{"compound": "TiSiTaC3", "space_group": "Imm2", "method": "DFT (PBEsol)", "crystal density [g/cm^3]": 8.250, "avg. NN distance rNN [Å]": 2.074, "unit-cell parameter a [Å]": 2.997, "unit-cell parameter b [Å]": 4.359, "lattice parameter c [Å]": 9.028, "average distance from the Si site to its 6 nearest neighbors [Å]": 2.082}
{"compound": "La2ZnSi", "space_group": "Fm-3m, #225", "method": "DFT (r2SCAN)", "crystal density [g/cm^3]": 5.977, "avg. NN distance rNN [Å]": 3.224, "unit-cell parameter a [Å]": 7.445, "average distance from the Zn site to its 8 nearest neighbors [Å]": 3.224}
{"compound": "PtSBr2", "space_group": "P21/m, #11", "method": "r2SCAN+rVV10", "crystal density [g/cm^3]": 6.477, "avg. NN distance rNN [Å]": 2.336, "unit-cell parameter a [Å]": 7.579, "unit-cell parameter b [Å]": 3.493, "lattice parameter c [Å]": 7.625, "β (conventional cell) [deg]": 100.6}
{"compound": "TiZrNi2", "space_group": "Amm2", "method": "DFT (r2SCAN)", "crystal density [g/cm^3]": 7.051, "avg. NN distance rNN [Å]": 2.577, "unit-cell parameter a [Å]": 3.989, "unit-cell parameter b [Å]": 3.106, "lattice parameter c [Å]": 9.751, "average distance from the Ti site to its 7 nearest neighbors [Å]": 2.612}
{"compound": "SrScRu2Ge2", "space_group": "P4mm, #99", "method": "DFT (r2SCAN)", "crystal density [g/cm^3]": 6.267, "avg. NN distance rNN [Å]": 2.649, "unit-cell parameter a [Å]": 4.254, "lattice parameter c [Å]": 7.027, "average distance from the Sc site to its 9 nearest neighbors [Å]": 2.885}
{"compound": "Ga2SeS", "space_group": "R3m, #160", "method": "DFT (PBEsol)", "crystal density [g/cm^3]": 5.369, "avg. NN distance rNN [Å]": 2.613, "unit-cell parameter a [Å]": 3.650, "lattice parameter c [Å]": 20.14, "average distance from the Ga site to its 6 nearest neighbors [Å]": 2.700}
{"compound": "BaEu3Zn2", "space_group": "P4mm, #99", "method": "DFT (PBEsol)", "crystal density [g/cm^3]": 6.409, "avg. NN distance rNN [Å]": 3.187, "unit-cell parameter a [Å]": 3.788, "lattice parameter c [Å]": 13.07, "average first-shell bond length around the Eu site [Å]": 3.466}
{"compound": "Hf4CuN2S", "space_group": "P-6m2, #187", "method": "DFT (r2SCAN)", "crystal density [g/cm^3]": 11.94, "avg. NN distance rNN [Å]": 2.362, "unit-cell parameter a [Å]": 3.261, "lattice parameter c [Å]": 12.65, "average distance from the Cu site to its 6 nearest neighbors [Å]": 2.766}